Hf5Te4 [I4/m, no. 87], calcium-for-hafnium substitution (13-fold site), site fraction 1/15 by optB88-vdW → density of states within about 0.4 eV of the Fermi level 0.634 states/eV per atom
Zn7Al [Fm-3m, no. 225], neutral aluminum vacancy, 32-atom host supercell by TM (remark: doubtful) → density of states within about 0.4 eV of the Fermi level 0.336 states/eV per atom
PtAg3 [P-6m2], Mg substituting for Ag (next to 12 Ag), 8.33% Mg by hybrid DFT (HSE06) → density of states within about 0.4 eV of the Fermi level 0.337 states/eV per atom
Si8CGe7 [Cm, no. 8], boron-for-silicon substitution (site 6 of 6), site fraction 1/24 by DFT (PBEsol) → density of states within about 0.4 eV of the Fermi level 0.108 states/eV per atom
Ag3Ni3TeO8 [C2/m, no. 12] by r2SCAN+rVV10 → density of states within about 0.4 eV of the Fermi level 0.212 states/eV per atom, largest spin moment on one atom 1.546 μB
ZnNi2Se4 [I41/amd, no. 141] by hybrid DFT (HSE06) → density of states within about 0.4 eV of the Fermi level 0.525 states/eV per atom
Ag5Cu2Al7 [P-6m2, no. 187], silicon-for-aluminum substitution (site 1 of 4), 14.3% Si substitution by optPBE-vdW (remark: doubtful: the cells may differ in a second way, such as a distortion that only some of them made, so their differences needn't come from the stated change) → density of states within about 0.4 eV of the Fermi level 0.276 states/eV per atom
Rh2Te [P31m, no. 157], neutral tellurium vacancy (site 1 of 2), 27-atom host supercell by r2SCAN+SOC → density of states within about 0.4 eV of the Fermi level 0.942 states/eV per atom
MnIr4Ga3 [I4/mmm, no. 139] by DFT (PBEsol) → density of states within about 0.4 eV of the Fermi level 0.339 states/eV per atom, spin polarisation near the Fermi level 57.00 %, largest spin moment on one atom 3.560 μB
B2 YIn by r2SCAN+SOC → density of states within about 0.4 eV of the Fermi level 0.534 states/eV per atom
Ba2TiTaO6 [Fm-3m, no. 225], neutral tantalum-on-titanium antisite, 40-atom host supercell by hybrid DFT (HSE06) (remark: doubtful) → density of states within about 0.4 eV of the Fermi level 0.194 states/eV per atom
MnFe6Pt3Ni4 [P4mm, no. 99] by vdW-DF-C09 → density of states within about 0.4 eV of the Fermi level 0.889 states/eV per atom, spin polarisation near the Fermi level -36.00 %, largest spin moment on one atom 3.141 μB
NiAs-type SnCu [P63/mmc], V substituting for Sn, 1 in 16 by r2SCAN+D3(BJ)-ATM → density of states within about 0.4 eV of the Fermi level 0.368 states/eV per atom, spin polarisation near the Fermi level 14.80 %, net spin moment of the cell 3.191 μB, largest spin moment on one atom 2.712 μB
Ta7Se12 [C2/m, no. 12], bromine-for-selenium substitution (site 2 of 4), site fraction 1/24 by HISS → density of states within about 0.4 eV of the Fermi level 0.310 states/eV per atom
PdTa2Te6 [C2/m, no. 12], neutral tellurium vacancy (site 1 of 3), 27-atom host supercell by SCAN+rVV10 → density of states within about 0.4 eV of the Fermi level 0.376 states/eV per atom
Ni2AgIn [P-3m1, no. 164], germanium-for-indium substitution (6-fold site), site fraction 1/9 by r2SCAN+rVV10 → density of states within about 0.4 eV of the Fermi level 0.748 states/eV per atom
ScCoP [Pnma] by HISS → density of states within about 0.4 eV of the Fermi level 0.456 states/eV per atom
Ca2In3 [Fdd2, no. 43], zinc-for-indium substitution (site 1 of 2), site fraction 1/18 by DFT (PBEsol) → density of states within about 0.4 eV of the Fermi level 0.517 states/eV per atom
TiHfTaSe6 [P1, no. 1] by HSE06+D3(BJ) → density of states within about 0.4 eV of the Fermi level 0.303 states/eV per atom
YCu2As2 [P-3m1, no. 164] by MVS → density of states within about 0.4 eV of the Fermi level 0.452 states/eV per atom
TaRh [P4/nmm, no. 129], neutral interstitial oxygen, 32-atom host supercell by DFT (LDA) → density of states within about 0.4 eV of the Fermi level 0.809 states/eV per atom
Au3Ag [Cmmm, no. 65], neutral silver interstitial, 32-atom host supercell by DFT (r2SCAN) → density of states within about 0.4 eV of the Fermi level 0.247 states/eV per atom
Ti2ZrMoSe8 [C2/m, no. 12] by DFT (r2SCAN) → density of states within about 0.4 eV of the Fermi level 0.309 states/eV per atom, largest spin moment on one atom 1.585 μB
Ba5Al6 [P-6m2, no. 187], potassium-for-barium substitution (5-fold site), site fraction 1/15 by BEEF-vdW → density of states within about 0.4 eV of the Fermi level 0.661 states/eV per atom
CrRh3 [Pm-3m, no. 221] by DFT (LDA) → density of states within about 0.4 eV of the Fermi level 1.074 states/eV per atom, spin polarisation near the Fermi level 32.92 %, largest spin moment on one atom 1.694 μB
L12 Mn3Ge [Pm-3m, no. 221], tin-for-manganese substitution, site fraction 1/24 by DFT (r2SCAN) → density of states within about 0.4 eV of the Fermi level 0.800 states/eV per atom, spin polarisation near the Fermi level -20.85 %, largest spin moment on one atom 3.498 μB
MoIrCo2 [P4/mmm, no. 123], neutral iridium-on-molybdenum antisite, 32-atom host supercell by DFT (r2SCAN) → density of states within about 0.4 eV of the Fermi level 0.821 states/eV per atom, spin polarisation near the Fermi level -7.14 %, net spin moment of the cell 15.74 μB, largest spin moment on one atom 1.142 μB
Y5Sb3 [P63/mcm], In substituting for Sb, 1 in 12 by DFT (r2SCAN) → density of states within about 0.4 eV of the Fermi level 0.721 states/eV per atom
Ti5NiSb3 [P63/mcm, no. 193], zirconium-for-titanium substitution (8-fold site), site fraction 1/20 by r2SCAN+SOC → density of states within about 0.4 eV of the Fermi level 0.723 states/eV per atom
Nb13W3 [Amm2, no. 38] by HISS → density of states within about 0.4 eV of the Fermi level 0.989 states/eV per atom
InSbTe3 [Cm] by HSE06+D3(BJ) → density of states within about 0.4 eV of the Fermi level 0.110 states/eV per atom
CuFeSb [R-3m, no. 166], lithium-for-copper substitution (6-fold site), site fraction 1/8 by DFT (LDA) → density of states within about 0.4 eV of the Fermi level 0.757 states/eV per atom, spin polarisation near the Fermi level -39.47 %, net spin moment of the cell 13.62 μB, largest spin moment on one atom 1.860 μB